Simulation summary

Q: What does r2SCAN meta-GGA give for K$_{6}$Na$_{15}$Tl$_{18}$H [Pm-3]?
A: The volume is 30.3 Å³/atom.

Q: What does r2SCAN meta-GGA give for La$_{3}$BiO$_{2}$ [I4/mmm]?
A: The absorption of a small sphere in water (400 to 700 nm) is 9.5 μm²/μm³ and the absorption of a small sphere in water (700 to 1350 nm) is 17 μm²/μm³.

Task: estimate the r²SCAN+rVV10 result for K$_{3}$Ba$_{2}$NpSe$_{6}$ [C2/m].
Answer: magnetic moment 0.00 μB/atom

Task: estimate the r2SCAN meta-GGA result for Sm2CoGa8 [P4/mmm].
Answer: shear modulus 52.8 GPa, Young's modulus 131 GPa, Poisson ratio 0.24, density 7.58 g/cm³, hydrostatic bulk modulus 83.1 GPa and universal anisotropy index 0.05

Task: estimate the r²SCAN+U result for PbFe$_{2}$PaO$_{8}$ [I-4m2].
Answer: field gradient Vzz (Pb) 30.1 ×10²¹ V/m² and field gradient's asymmetry (Pb) 0.00

Task: estimate the r2SCAN meta-GGA result for CaCu$_{2}$GeSi [I4mm].
Answer: quadrupole coupling size (Cu) 0.520 MHz, highest NQR line (Cu) 0.261 MHz, field gradient Vzz (Ge) 2.59 ×10²¹ V/m², field gradient's asymmetry (Ge) 0.00, quadrupole coupling size (Ge) 12.3 MHz and highest NQR line (Ge) 2.04 MHz

Task: estimate the r2SCAN meta-GGA result for Ta$_{3}$VMo$_{2}$ [P4/mmm].
Answer: interband ε2 (0.5 eV) 122, interband ε2 (0.75 eV) 78, interband ε2 (1 eV) 64, interband ε2 (1.25 eV) 30, interband ε2 (1.5 eV) 21 and interband ε2 (2 eV) 18

Q: What does GW (G0W0 from r²SCAN) give for Ba2CoSbO6 [I4/mmm]?
A: The theoretical least direct gap is 1.95 eV, the theoretical band gap with spin-orbit coupling is 1.93 eV, the quasiparticle weight at valence top is 0.66 and the quasiparticle weight at conduction bottom is 0.60.

Q: What does r2SCAN meta-GGA give for Ta$_{2}$NbW$_{8}$ [C2/m] (remark: metallic, and in good metals electrons carry most of the heat)?
A: The bulk over shear modulus is 2.27, the longitudinal sound speed is 5.03 km/s, the transverse sound speed is 2.65 km/s, the mean sound speed is 2.96 km/s, the Debye temperature is 347 K and the minimum lattice thermal conductivity is 0.89 W/(m K).

Task: estimate the r2SCAN meta-GGA result for Sr$_{8}$In$_{2}$Sn [Immm].
Answer: magnetic moment 0.13 μB/atom

Q: What does r2SCAN meta-GGA give for BaLaMg10 [Pmmm]?
A: The reflectance (450 nm) is 68 %, the reflectance (550 nm) is 66 %, the reflectance (633 nm) is 68 % and the reflectance (650 nm) is 69 %.

Q: What does r2SCAN meta-GGA give for TbFe₂B₂ [I4/mmm]?
A: The permittivity at 633 nm (ε1) is -0.05 and the permittivity at 633 nm (ε2) is 15.

Task: estimate the r2SCAN meta-GGA result for BaAg$_{2}$Al$_{2}$ [I4/mmm].
Answer: interband ε2 (0.5 eV) 23, interband ε2 (0.75 eV) 25, interband ε2 (1 eV) 30, interband ε2 (1.25 eV) 27, interband ε2 (1.5 eV) 30 and interband ε2 (2 eV) 17

Q: What does r2SCAN meta-GGA give for Sc12MgAl3 [P4/mmm]?
A: The log moment slope with log volume is 0.58 and the hydrostatic bulk modulus is 61.5 GPa.

Task: estimate the r2SCAN meta-GGA result for YScNi$_{2}$Ga$_{2}$ [P-3m1].
Answer: formation energy -0.66 eV/atom

Q: What does r²SCAN with spin–orbit coupling give for CsTlHgCl$_{6}$ [P312]?
A: The valence spin splitting is 3 meV and the conduction spin splitting is 0.00 meV.

Q: What does r2SCAN meta-GGA give for V6CoSn [Pm-3]?
A: The magnetic moment is 0.00 μB/atom.

Task: estimate the r2SCAN meta-GGA result for CuSc$_{2}$B$_{4}$O$_{10}$ [P2$_{1}$/c].
Answer: elastic constant (C44) 139 GPa, elastic constant (C55) 116 GPa, elastic constant (C66) 94.9 GPa, elastic constant (C15) 14.1 GPa, elastic constant (C25) 3.6 GPa and elastic constant (C35) 8.6 GPa

Q: What does r²SCAN+rVV10 give for Mg$_{2}$CdBr$_{6}$ [P-31m]?
A: The formation energy is -1.49 eV/atom.

Task: estimate the r²SCAN+rVV10 shifted to the HSE06 gap result for ordered Sr$_{3}$BiAs$_{0.5}$P$_{0.5}$ [P2$_{1}$/c].
Answer: theoretical onset above band gap 0.14 eV, onset of direct absorption at 10 per μm 2.08 eV, direct absorption at 589 nm 12 per μm and efficiency of an ideal solar cell 0.5 μm thick by direct absorption 29.0 %

Task: estimate the r²SCAN+U result for Ac3WO7 [Cmcm].
Answer: electrons per atom (filled shells, O 2p) 4.7 and band centre from the valence band top (filled shells, O 2p) -3.54 eV

Task: estimate the r²SCAN+U result for Na$_{2}$CuRhF$_{8}$ [C2/m].
Answer: magnetisation 0.15 T

Q: What does r²SCAN+rVV10 give for Y$_{4}$IrTe$_{2}$S [P2/m]?
A: The electrons per atom (filled shells, Te 5p) is 4.6, the band centre from the Fermi level (filled shells, Te 5p) is -3.72 eV, the electrons per atom (filled shells, S 3p) is 4.7 and the band centre from the Fermi level (filled shells, S 3p) is -5.03 eV.

Q: What does r2SCAN meta-GGA give for MgGa [C2/m]?
A: The nearest neighbours (Ga–Ga) is 2.65 Å and the nearest neighbours (Mg–Ga) is 2.88 Å.